{"compound": "tetragonal Mn4FeAl5 intermetallic", "space_group": "P4/mmm", "system": "(110) facet, 7.9 Å thick film", "method": "hybrid DFT (HSE06)", "magnetic moment per atom [μB per atom]": 1.64}
{"compound": "tetragonal scandium ruthenium silicide (Sc4Ru3Si)", "space_group": "P4/mmm", "system": "neutral O interstitial (O_{i}), supercell size: 32 atoms, reference: pure elements", "method": "DFT (r2SCAN)", "formation enthalpy [eV]": -3.53}
{"compound": "tetragonal ordered Zr0.5Ti0.5O2", "space_group": "P-42_1m", "system": "(100) facet, 7.1 Å thick film", "method": "DFT-PBEsol", "E_vac − E_CBM [eV]": 4.84}
{"compound": "Mg2Pd3Sb", "space_group": "P-3m1", "method": "DFT (LDA)", "D(E) averaged from about 0.4 eV below to about 0.4 eV above EF [states/eV per atom]": 0.338}
{"compound": "rhombohedral cobalt palladium selenide (CoPd3Se6)", "space_group": "R-3", "method": "OFR2", "D(E) averaged from about 0.4 eV below to about 0.4 eV above EF [states/eV per atom]": 0.530}
{"compound": "Hf4TiC2N3", "space_group": "Immm", "method": "r²SCAN+SOC", "remark": "doubtful: it includes the strain energy of another functional's geometry", "formation energy per atom [eV/atom]": -1.61}
{"compound": "monoclinic calcium palladium germanide (CaPdGe)", "space_group": "P2_1/c", "method": "DFT-PBEsol", "formation energy per atom [eV/atom]": -0.80}
{"compound": "trigonal La2Pd6Zn intermetallic", "space_group": "P-3m1", "system": "(10-11) facet, 7.6 Å thick film", "method": "DFT-PBEsol", "D(E) averaged from about 0.2 eV below to about 0.2 eV above EF [states/eV per atom]": 0.299}
{"compound": "HfTiS4", "space_group": "P21", "method": "hybrid DFT (HSE06)", "cell volume per atom [Å³/atom]": 18.7}
{"compound": "KNaZnO2", "space_group": "C2/c", "system": "(110) surface, 9.7 Å film", "method": "PBEsol+U", "remark": "doubtful: it includes the strain energy of another functional's geometry", "surface formation energy [J m-2]": 0.59}
{"compound": "stannite Cu2HgSiTe4", "space_group": "I-42m", "system": "substitutional Sb on the Si site (SbSi), 1 out of 5", "method": "DFT-PBEsol", "remark": "doubtful", "ΔE_sub [eV]": 0.61}
{"compound": "Y3In3Ga2N8", "space_group": "Pm", "system": "neutral In vacancy (site 3 of 3), 32-atom cell, from the pure elements", "method": "DFT-PBEsol", "remark": "doubtful", "formation enthalpy [eV]": 6.30}
{"compound": "orthorhombic ordered Ta0.75Nb0.25Pd2", "space_group": "Immm", "method": "DFT (r2SCAN)", "mean bond length at the Nb site for 10-fold coordination [angstrom]": 2.765}
{"compound": "Ti2Si2MoC5", "space_group": "R3m", "method": "hybrid DFT (HSE06)", "D(E) averaged from about 0.4 eV below to about 0.4 eV above EF [states/eV per atom]": 0.244}
{"compound": "tetragonal ordered In0.75Al0.25As", "space_group": "P-4m2", "method": "DFT (r2SCAN)", "a-axis lattice constant [angstrom]": 4.239, "lattice parameter c [angstrom]": 12.00}
{"compound": "Mg3Ir2PtIn3", "space_group": "P-62m", "system": "(10-10) surface, 6.6 Å film", "method": "DFT-PBEsol", "remark": "doubtful", "D(E) averaged from about 0.2 eV below to about 0.2 eV above EF [states/eV per atom]": 0.523}
{"compound": "orthorhombic Rb2AgBr3Cl", "space_group": "Amm2", "system": "neutral Cl monovacancy (VCl), supercell size: 28 atoms, reference: pure elements", "method": "DFT (r2SCAN)", "formation enthalpy [eV]": 1.21}
{"compound": "rhombohedral rubidium indium bismuth hydride (RbInBiH)", "space_group": "R3m", "system": "neutral H monovacancy (VH), supercell of 32 atoms", "method": "DFT (r2SCAN)", "remark": "doubtful: the moment doesn't fit the electron count, so bands are partly filled on this k-mesh", "total magnetization of the cell [Bohr magnetons]": 0.853, "maximum spin magnetic moment on a single atom [Bohr magnetons]": 0.144}
{"compound": "Nb3W2", "space_group": "C2/m", "method": "MACE-MPA-0 (machine-learned potential)", "cell volume per atom [Å³/atom]": 17.3}
{"compound": "orthorhombic HfTi2SiO8", "space_group": "Cmm2", "system": "neutral O monovacancy (VO) (next to 1 Hf and 2 Ti), supercell of 48 atoms", "method": "HISS", "calculated occupied-unoccupied gap [eV]": 2.568, "total magnetization of the cell [Bohr magnetons]": 2, "maximum spin magnetic moment on a single atom [Bohr magnetons]": 0.718}
{"compound": "orthorhombic copper bismuth sulfide (Cu3BiS4)", "space_group": "Pmn2_1", "system": "(010) facet, 13.0 Å thick film", "method": "hybrid DFT (HSE06)", "calculated electronic band gap [eV]": 0.00}
{"compound": "orthorhombic titanium ruthenium nickel germanide (Ti2RuNiGe2)", "space_group": "Pmn2_1", "method": "DFT (r2SCAN)", "cell volume per atom [Å³/atom]": 14.5}
{"compound": "orthorhombic strontium nickel silicide (SrNi2Si)", "space_group": "Pmmn", "system": "(100) facet, 6.0 Å thick film", "method": "DFT (r2SCAN)", "⟨dNN⟩ [angstrom]": 2.434, "slab thickness between the outermost nuclei [angstrom]": 4.585, "minimum atomic pair distance r_min [angstrom]": 2.243}
{"compound": "Ni3S2", "space_group": "R32", "system": "(0001) surface, 7.0 Å film", "method": "r²SCAN+rVV10", "D(E) averaged from about 0.2 eV below to about 0.2 eV above EF [states/eV per atom]": 0.994}
{"compound": "orthorhombic Ta6W5Mo intermetallic", "space_group": "Immm", "method": "DFT-PBEsol", "D(E) averaged from about 0.4 eV below to about 0.4 eV above EF [states/eV per atom]": 0.738}
{"compound": "Nb2WSe2Te4", "space_group": "P3m1", "system": "neutral W-on-Te antisite (site 3 of 4), 36-atom cell, from the pure elements", "method": "DFT (r2SCAN)", "remark": "doubtful: it includes the strain energy of another functional's geometry", "formation enthalpy [eV]": 3.37}
{"compound": "monoclinic Y6Sb5Se", "space_group": "C2/m", "system": "neutral N interstitial (N_{i}), supercell of 36 atoms", "method": "MS-PBEl", "D(E) averaged from about 0.4 eV below to about 0.4 eV above EF [states/eV per atom]": 0.190}
{"compound": "rhombohedral zinc indium sulfide (Zn2In2S5)", "space_group": "R3m", "system": "substitutional Ga on the Zn site (GaZn) (site 1 of 2), 1 out of 8", "experiment": "undoped Zn2In2S5 (IIIa, R3m): band gap 2.5 eV (300 K, direct, E perpendicular to c, reflection)", "method": "HSE06+D3(BJ)", "calculated largest gap near EF [eV]": 0.415, "calculated occupied-unoccupied gap [eV]": 0.000}
{"compound": "tetragonal copper indium iron selenide (Cu2InFeSe4)", "space_group": "I-42m", "system": "(100) facet, 14.1 Å thick film", "method": "DFT-PBEsol", "surface formation energy [J m-2]": 0.64}
{"compound": "orthorhombic MnRh6Cd5 intermetallic", "space_group": "Cmmm", "method": "DFT-PBEsol", "D(E) averaged from about 0.4 eV below to about 0.4 eV above EF [states/eV per atom]": 0.871, "degree of spin polarisation around EF [%]": 21.39, "maximum spin magnetic moment on a single atom [Bohr magnetons]": 3.211}
{"compound": "rhombohedral Mg2Cd3S4Se", "space_group": "R3m", "system": "(11-20) facet, 6.2 Å thick film", "method": "PET-OMAD-S (machine-learned potential)", "surface formation energy [J m-2]": 0.49}
{"compound": "beta-Sn3N4", "space_group": "P6_3/m", "method": "MS2", "electron effective mass m* [m_e]": 0.08}